Calculated properties

reaction Si₃H₈* → SiH₃SiH₂* + SiH₃* on Si-terminated tetragonal MoSi₂(112) precovered with 2.4 (CH₃)₃CN per nm², in-plane cell area 1.65 nm²
functional: harmonic transition-state theory on rev-vdW-DF2
remark: this method missed its lab check on clean surfaces' barriers; the barrier may be too high, as the path starts above the reactants' lowest state; the layer rearranges into a higher form than its reference, and a lower one may exist; only an estimate, as no saddle converged
decadic logarithm of the forward rate coefficient in s⁻¹ at 200 °C: -3.8
decadic logarithm of the forward rate coefficient in s⁻¹ at 300 °C: -1.1
decadic logarithm of the forward rate coefficient in s⁻¹ at 400 °C: 0.8
common logarithm of the rate constant of the back reaction in s⁻¹ per site, at 300 °C and unit coverages: -4.3
log10(reaction probability per collision from the gas) at 300 °C, site blocking by the layer ignored: -14.4

acac ligand detachment from Ru(acac)3* to give Ru(acac)2* + acac* on Ru(10-15) with Al preadsorbed at 5.9 × 10¹⁴ atoms/cm², 1.69 nm² cell, acac: acetylacetonate
functional: harmonic transition-state theory on RPBE//rev-vdW-DF2
remark: a lower path, on which other bonds change too, may exist; may be too fast, as any rise to the separated fragments isn't counted; the reactant is unbound in this method, so this means little
decadic logarithm of the forward rate coefficient in s⁻¹ at 200 °C: -4.3
decadic logarithm of the forward rate coefficient in s⁻¹ at 300 °C: -1.2
decadic logarithm of the forward rate coefficient in s⁻¹ at 400 °C: 1.1

the reaction Al(EtCp)(CH3)2* → Al(CH3)2* + (EtCp)* on Al-terminated RuAl(100)
functional: harmonic transition-state theory on r2SCAN+rVV10//rev-vdW-DF2
remark: the same calculation in rev-vdW-DF2 missed its lab check on barriers; an adsorbate's ring lies on the surface, and has nearly left its metal
decadic logarithm of the forward rate coefficient in s⁻¹ at 200 °C: 6.2
decadic logarithm of the forward rate coefficient in s⁻¹ at 300 °C: 7.3
decadic logarithm of the forward rate coefficient in s⁻¹ at 400 °C: 8.0

step in which adsorbed Hf(NH₂)F₂ and adsorbed H react to give adsorbed Hf(NH₂)F and adsorbed HF on Hf/N-terminated HfN(100)
functional: harmonic transition-state theory on optB88-vdW//rev-vdW-DF2
remark: the same calculation in rev-vdW-DF2 missed its lab check on barriers; freeing the products takes more than this barrier; only an estimate, as no saddle converged; a reactant or product has no intact minimum
log10 of the forward rate coefficient in s⁻¹ per surface site at 200 °C, for unit coverages of the reactants: -17.4
log10 of the forward rate coefficient in s⁻¹ per surface site at 300 °C, for unit coverages of the reactants: -12.1
log10 of the forward rate coefficient in s⁻¹ per surface site at 400 °C, for unit coverages of the reactants: -8.4